DFT results

Compound  Space group  System  Theory  Remark  Surface energy γ [J m-2]
In8As7NS32  P-4  (001) surface  r²SCAN+rVV10  -  0.42
Ru2TeS3  R3  (01-12) surface  r²SCAN+rVV10  -  1.27
Hf2ZrO6  Pca21  (131) surface  DFT-r2SCAN  may be polar  1.60
Al1 Co1 Mg1 O4  P4₁22, no. 91  (001) face, nonmagnetic calculation  DFT-r2SCAN  may be polar  2.21